{"formula": "monoclinic KNiSbO₄", "sg": "Cm, #8", "xc": "r2SCAN+U", "bulk modulus [GPa]": 76}
{"formula": "orthorhombic Sr₂Pb₂CuFeO₆", "sg": "Pnc2, #30", "xc": "r2SCAN+U", "bulk modulus [GPa]": 84}